Calculated properties

GeH(SiH₃)₂-H + H₂O₂ reaction (aqueous Ge-H oxidation, cluster model of SiGe), extra explicit H2O: 3, etchant: 1 mol/L, mechanism: one-step oxidation; B3LYP-D4/C-PCM (remark: this method missed its lab check; B3LYP-D4 and ωB97M-V disagree, so the saddle may be misplaced; ωB97M-V's barriers for Ge and SiGe are far above those from measured etch rates); Gibbs free energy increase at 25 °C between the two points that define the ωB97M-V barrier: 117.4 kJ mol⁻¹
F⁻-mediated splitting of Si(NH₂)₃-NHCH₃ (SiCN model cluster) at its Si–N bond under aqueous conditions, with 3 extra explicit water molecules and 1 M etchant, via an associative route; B3LYP-D4/C-PCM (remark: this method missed its lab check; ωB97M-V's Si-N barriers are far below those from measured etch rates); Gibbs free energy increase at 25 °C between the two points that define the ωB97M-V barrier: 80.5 kJ mol⁻¹
the aqueous oxidation of the Ga-As bond of Ga(OH)2(H2O)-AsH2 (a cluster model of GaAs) by H2O2, 3 further explicit waters, etchant at 1 mol/L, multistep oxidation; B3LYP-D4/C-PCM (remark: this method missed its lab check; B3LYP-D4 and ωB97M-V disagree, so the saddle may be misplaced; the metal has fewer neighbors than in many solids, so may react far more easily than its film; the metal may hold too few waters; ωB97M-V's barriers on metals are below measured ones); Gibbs free energy increase at 25 °C between the two points that define the ωB97M-V barrier: 86.2 kJ mol⁻¹
the aqueous oxidation of the Si-Si bond of SiH2(OH)-SiH2OH (a cluster model of silicon) by HO2⁻, 3 further explicit waters, etchant at 1 mol/L, multistep oxidation; B3LYP-D4/C-PCM (remark: this method missed its lab check); Gibbs free energy increase at 25 °C between the two points that define the ωB97M-V barrier: 42.5 kJ mol⁻¹
wet-chemical oxidation of the Ga-As bond in GaAs (Ga(OH)₂(H₂O)-AsH₂ cluster) by aqueous H₂O₂ containing H₃O⁺, 1 mol dm⁻³ preassociated etchant, 3 further water molecules treated explicitly, oxidation in more than one elementary step; B3LYP-D4/C-PCM (remark: this method missed its lab check; B3LYP-D4 and ωB97M-V disagree, so the saddle may be misplaced; the metal has fewer neighbors than in many solids, so may react far more easily than its film; the metal may hold too few waters; ωB97M-V's barriers on metals are below measured ones); Gibbs free energy increase at 25 °C between the two points that define the ωB97M-V barrier: 87.4 kJ mol⁻¹
oxidation of the Si–Ge bond in Si(GeH₃)(OH)₂-GeH₃ (a cluster model of SiGe) by aqueous H₂O₂ in the presence of NH₃, 1 mol dm⁻³ preassociated etchant, 3 further water molecules treated explicitly, oxidation in more than one elementary step; B3LYP-D4/C-PCM (remark: this method missed its lab check; ωB97M-V's barriers for Ge and SiGe are far above those from measured etch rates); Gibbs free energy increase at 25 °C between the two points that define the ωB97M-V barrier: 39.7 kJ mol⁻¹
aqueous Si-N bond rupture in the Si(NHSiH₃)(OSiH₃)(OH)-NHSiH₃ cluster model of Si oxynitride with HF and H₃O⁺ as co-reactants, 1 M pre-complexed etchant, +3 explicit H2O, associative route; B3LYP-D4/C-PCM (remark: this method missed its lab check; ωB97M-V's Si-N barriers are far below those from measured etch rates); Gibbs free energy increase at 25 °C between the two points that define the ωB97M-V barrier: 33.1 kJ mol⁻¹
Si–O bond cleavage in SiF₃-OAs(OH)₂ (a cluster model of As-doped oxide) by HF₂⁻ in aqueous solution, with 3 extra explicit water molecules and 1 M etchant, via an associative route; B3LYP-D4/C-PCM (remark: this method missed its lab check); Gibbs free energy increase at 25 °C between the two points that define the ωB97M-V barrier: 36.1 kJ mol⁻¹
the aqueous cleavage of the Ga-P bond of Ga(OH)2(H2O)-PH2 (a cluster model of GaP) by acid hydrolysis with H3O⁺, 4 further explicit waters, etchant at 1 mol/L, hydrolysis; B3LYP-D4/C-PCM (remark: this method missed its lab check; the metal has fewer neighbors than in many solids, so may react far more easily than its film; the metal may hold too few waters; ωB97M-V's barriers on metals are below measured ones); Gibbs free energy increase at 25 °C between the two points that define the ωB97M-V barrier: 60.4 kJ mol⁻¹
aqueous cleavage of the Si-C bond of Si(OH)3-C2H5 (a cluster model of a low-k film, as made or after a plasma) by HF, with 3 extra explicit water molecules and 1 M etchant, via an associative route; B3LYP-D4/C-PCM (remark: this method missed its lab check); Gibbs free energy increase at 25 °C between the two points that define the ωB97M-V barrier: 182.2 kJ mol⁻¹
HF-induced Si–O bond rupture in the HSQ model compound SiH(OSiH₃)₂–OSiH₃ in aqueous media, with 3 extra explicit water molecules and 1 M etchant, via an associative route; B3LYP-D4/C-PCM (remark: this method missed its lab check); Gibbs free energy increase at 25 °C between the two points that define the ωB97M-V barrier: 69.7 kJ mol⁻¹
aqueous cleavage of the Si-Si bond of SiH(OH)-SiH2 in the ring SiH(OH)(SiH2)3 (a cluster model of amorphous silicon) by water, extra explicit H2O: 3, medium: pure water, mechanism: direct with no adduct; B3LYP-D4/C-PCM (remark: this method missed its lab check); Gibbs free energy increase at 25 °C between the two points that define the ωB97M-V barrier: 72.4 kJ mol⁻¹